Simulation summary

compound	case	method	remark	maximum depth d_max of Xe below the topmost host atom (negative above it) [Å]	r_min(projectile–Pt) over the trajectory [Å]	maximum recoil energy of any Pt target atom [eV]
bare (111) face of Pt	one impact of a neutral 6.8 eV Xe atom, incident angle 30° (0° = normal), undeflected path 1.53 Å from one Pt and 1.72 Å from a second, both in the topmost layer, sample at 0 K	r²SCAN molecular dynamics	one trajectory, not a mean	-1.71	2.20	1.44